Simulation summary

KCuO2 (Cmcm), temperature: 300, grain: 50 by Boltzmann equation in PET-MAD, on a structure that the potential relaxed and DFT didn't → mean LTC at 300 K (phonon Boltzmann equation, machine-learned force field) 3.77 W/mK, κL along the highest-κL direction (BTE, MLIP, 300 K) 8.87 W/mK, phonon thermal conductivity κph in the direction where it is lowest, from the Boltzmann equation with an ML potential at 300 K 1.01 W/mK, max-to-min anisotropy ratio of the phonon thermal conductivity at 300 K from BTE calculations with a machine-learned force field 8.78, average lattice thermal conductivity without isotope scattering at 300 K from the Boltzmann transport equation with a machine-learned interatomic potential 3.83 W/mK, average phonon broadening relative to mode frequency at 300 K from the BTE with a machine-learning force field 5.11 %
Fe3Ni2Cu3 (P4/mmm), (103) surface by r2SCAN meta-GGA → surface energy σ 2.13 J/m²
Li3BiTe (I4/mmm), spin-orbit: if heavy by the bands' velocities (r2SCAN, with PBEsol's spin-orbit correction) → plasma frequency (r2SCAN, with any SOC correction) 3.83 eV
Ti2NbWO8 (P2/m) by r2SCAN+U → magnetization M 0.00 μ_B/atom
Pb4Zr3TiO12 (Cm) by HSE06 hybrid DFT → total (electronic + ionic) dielectric constant 48.3 [experiment: PbZr0.75Ti0.25O3 (alloy): static permittivity = 380 (ceramic, doped with 1 mol% Nb2O5)]
Ti8O5N3F8 (Pm) by r2SCAN meta-GGA → average volume per atom 11.5 A^3/atom
InSb3O6 (Pbca) by r2SCAN+rVV10 → average volume per atom 16.0 A^3/atom
Cu5S2Cl3 (Cm) by r2SCAN meta-GGA → shear modulus of elasticity 15 GPa, Young's modulus E 42 GPa